crystal  symmetry  theory  remark  result
CuIrCoSn  F-43m  DFT (r2SCAN)  doubtful: it includes the strain energy of another functional's geometry  E_f 0.10 eV/atom
hexagonal Sn4C2AsSe  #187  DFT (r2SCAN)  -  ρ 7.218 g/cm^3; mean distance to the closest neighbouring atom 2.565 Å; lattice parameter a 3.670 Å; c 12.88 Å; mean distance between the tin site and the 3 closest atoms 2.488 Å